crystal	symmetry	system	method	remark	ionization potential [eV]	experiment
monoclinic SrGa₂As₂ (001) surface	P2/m	terminated by Ga over As and Sr, from the bulk band edges	DFT (r2SCAN)	-	3.52	-
α-GdB₃O₆ (11-1) surface	-	terminated by B (out of BO) over half a layer of O, B, O (out of BO) and O, from the bulk band edges	hybrid DFT (HSE06)	-	8.12	-
orthorhombic BaSiO₃ (001) surface	-	terminated by O over Ba, from the bulk band edges	hybrid DFT (HSE06)	-	6.28	-
Ag2InGaSe4	I-4	(110) surface, ending in Se over AgIn, from the bulk band edges	r²SCAN+rVV10	-	5.64	-
triclinic Pb(AsF₆)F (101) surface	P-1	terminated by F over half a layer of F, half a layer of F, AsF, F and F, from the bulk band edges	hybrid DFT (HSE06)	-	10.39	-
cubic MgZn₃S₄ (210) surface	P-43m	terminated by half a layer of Zn over half a layer of S, Zn (out of MgZn) and 2 S, from the bulk band edges	hybrid DFT (HSE06)	-	6.60	-
cubic diamond (C)	-	(110) surface, terminated by C over C, from the bulk band edges	DFT (r2SCAN)	-	6.40	C (diamond, Fd-3m): ionisation energy = 6.02 eV (single crystal, photoelectric threshold, type IIb, photoemission)
alpha-ZnP₂O₆ (110) surface	-	terminated by O over ZnO, from the bulk band edges	hybrid DFT (HSE06)	-	9.18	-
trigonal Cu₂GaCrO₄ (10-10) surface	P-3m1	terminated by CuO₂ over GaCr, from the bulk band edges	r²SCAN+U	-	5.23	-
monoclinic Cu₂MgSiSeS₃ (11-2) surface	Cm	terminated by Se over Si, from the bulk band edges	DFT (r2SCAN)	-	5.50	-
cubic Ca₃AsBr₃ (100) surface	Pm-3m	terminated by CaBr₂ over Ca₂AsBr, from the bulk band edges	hybrid DFT (HSE06)	-	4.47	-
hexagonal LiBaSb (0001) surface	P6₃/mmc	terminated by half a layer of Ba over LiSb, from the bulk band edges	r²SCAN+rVV10	The ionisation energy lies outside the usual range, so it may be wrong	1.67	-